[r2SCAN] IrMn3Ta2 in R-3m, no. 166: sizes of spin moments (with spin-orbit coupling, Mn) = 2.94 μB